HSE06 hybrid DFT run on platinum tin sulfide PtSnS (space group Pca21, No. 29) finished: calculated widest gap near the Fermi level = 1.032 eV, calculated gap between filled and empty levels = 1.032 eV
r2SCAN meta-GGA run on CsPdO6I (space group P312, No. 149) finished: energy of formation = -0.75 eV/atom
DFT-LDA run on GeSi5 (space group R3, No. 146), point defect Ge_Si (q = 0) (site 6 of 6), in the silicon-rich limit, using a cell of 48 atoms (remark: doubtful: it includes the strain energy of another functional's geometry) finished: defect formation energy = -0.11 eV
vdW-DF run on magnesium cadmium zinc oxide Mg2CdZn4O7 (space group Cm, No. 8), point defect Cd_i (q = 0), calculated in a cell of 28 atoms finished: calculated widest gap near the Fermi level = 1.540 eV, calculated gap between filled and empty levels = 1.540 eV
r2SCAN meta-GGA run on cesium gold arsenide Cs5AuAs2 (space group R-3m, No. 166) finished: hole mass (harmonic mean over directions) = 0.774 m_e, shear modulus (Hill average) = 6.15 GPa, Young's modulus (Hill average) = 16.48 GPa, elastic constant C11 = 29.66 GPa, elastic constant C12 = 15.26 GPa, elastic constant C13 = 6.14 GPa
optB88-vdW run on orthorhombic sodium fluoborate (100) surface, t_film = 3.4 Å finished: ionization energy = 9.44 eV
DFT-LDA run on TiRhCoSn intermetallic (space group F-43m, No. 216), (110) face, t_film = 8.7 Å (remark: not the ground state) finished: net moment = 0.00 μB/atom
HSE12s run on Na6OTe2 (space group P-3m1, No. 164) finished: calculated smallest direct gap = 2.459 eV